Simulation summary

compound; space group; case; method; remark; principal ⁹¹Zr hyperfine value (smallest in size) [MHz]; principal ⁹¹Zr hyperfine value (middle in size) [MHz]; principal ⁹¹Zr hyperfine value (largest in size) [MHz]
α-alumina; R-3c, rhombohedral; Zr at the Al position, charge -1, spin 1, about C3 symmetry, nucleus: Zr with 6 O at 2.12 to 2.23 Å, part of the defect and with the most spin; DFT-HSE06; "hardly checked against measurements for such a metal; much of the isotropic part may be the PAW potential's error; the isotropic part is numerically unsure by about 3 MHz; the orbital term is left out, and may be large; the isotropic part lacks core polarization"; 115; 115; 142
HfZrO4; Pc; Cu on Hf's site, polar orthorhombic phase, Hf and Zr in alternate (001) planes, charge -1, spin 1, about C1 symmetry, nucleus: Zr with 7 O at 2.04 to 2.28 Å, 3.5 Å from the atom with the most spin; DFT-HSE06; "hardly checked against measurements for such a metal; the isotropic part is numerically unsure by about 3 MHz; the isotropic part lacks core polarization"; -2.20; -2.53; -6.71